DFT results

Compound; System; Functional; Remark; Threshold defect concentration (lowering the lattice thermal conductivity at 300 K by 10%) [cm⁻³]; Threshold defect concentration (lowering the lattice thermal conductivity at 300 K by 50%) [cm⁻³]
4H-SiC; Mg_i, 4H polytype, +2 charge state, free-carrier scattering neglected, directionally averaged; r2SCAN + T-matrix and Boltzmann transport; "this method missed its lab check on dopants that give free carriers; the defect's scattering is probably a little low"; 1.1e+19; 2.4e+20